Computed values

orthorhombic In₆Ba₄O₁₃ (Iba2, No. 45) / r²SCAN+rVV10 / magnetization M: 0.00 Bohr magnetons per atom
monoclinic MnGe₂Se₄(100) slab (C2/m, No. 12) / r²SCAN+rVV10 / IP: 5.03 eV
orthorhombic ordered Mg₀.₅Cd₀.₅Se₀.₅S₀.₅(320) slab (Pna2₁, No. 33) / r2SCAN / surface energy σ: 0.47 J/m^2
Sr2NiGa (R3m) / r²SCAN+rVV10 / calculated energy band gap: 0.00 eV
tetragonal MgPrSi₂ (I4₁/amd, No. 141) / r2SCAN / shear modulus: 58 GPa / Young's modulus E: 138 GPa
tetragonal Al₂Ga₂Ce(001) slab (I4/mmm, No. 139) / r2SCAN / surface energy σ: 1.07 J/m^2
tetragonal Ir₄Fe(121) slab (I4/m, No. 87), slab: large / r2SCAN / C adsorption energy (r2SCAN): 1.41 eV / O adsorption energy (r2SCAN): 0.29 eV / r²SCAN adsorption energy difference ΔE_C* − ΔE_O*: 1.117 eV
rhombohedral IrSc₃O₆(0001) slab (R3̄, No. 148) / r2SCAN (remark: may be polar) / surface energy σ: 1.72 J/m^2
tetragonal AlFe₃Si₂ (P4/mmm, No. 123) / PBEsol / crystallographic density Dx: 6.58 g/cm³ / energy above the lowest-energy combination of other phases: 3 meV atom⁻¹ / electronic DOS g(EF): 0.64 per eV per atom
Mg4ZnSe5 (R3m) / r²SCAN+rVV10 / E_f: -1.32 eV/atom
orthorhombic Sn₅Ac(114) slab (Immm, No. 71) / r2SCAN / surface energy σ: 0.58 J/m^2
orthorhombic ZnGdCsTe₃ (Cmcm, No. 63) / r²SCAN+rVV10 / crystallographic density Dx: 5.65 g/cm³ / energy above the lowest-energy combination of other phases: -19 meV atom⁻¹ / energy of cohesion: 3.66 eV/atom; vs measured: density = 5.679 g/cm³ (orthorhombic, 153 K, calculated from X-ray cell)